DFT results

crystal  space group  functional  volume in a learned potential, at its own relaxed structure [Å³ per atom]  formation energy in a learned potential, at its own relaxed structures [eV per atom]  energy above rivals in a learned potential, at its own relaxed structures [meV per atom]  measured
trigonal Ga<sub>2</sub>Co<sub>2</sub>Ge  P3m1  the learned potential PET-OMATPES, at its own relaxed structure and not DFT's  13.32  -0.173  10  -
hexagonal TiNiBaO<sub>4</sub>  P6<sub>3</sub>  the learned potential PET-OMATPES, at its own relaxed structure and not DFT's  16.40  -2.575  173  -
rhombohedral Co<sub>2</sub>B<sub>2</sub>O<sub>3</sub>Se<sub>3</sub>  R32  the learned potential PET-OMATPES, at its own relaxed structure and not DFT's  14.23  -0.751  683  -
MoAl2  Pnma  the learned potential PET-MAD, at its own relaxed structure and not DFT's  15.03  -0.237  115  -
orthorhombic Sn<sub>2</sub>Ni<sub>3</sub>  Pmma  the learned potential PET-OMATPES, at its own relaxed structure and not DFT's  14.97  -0.188  19  Sn2Ni3 (γ): formation enthalpy -192.3 kJ/mol
orthorhombic Fe<sub>2</sub>Mn<sub>4</sub>Ge<sub>5</sub>  Ibam  the learned potential PET-OMATPES, at its own relaxed structure and not DFT's  14.00  -0.146  54  -
tetragonal Pd<sub>2</sub>Lu  I4/mmm  the learned potential PET-MAD, at its own relaxed structure and not DFT's  18.00  -0.852  121  -
rhombohedral GaW  R-3m  the learned potential PET-MAD, at its own relaxed structure and not DFT's  15.55  0.200  230  -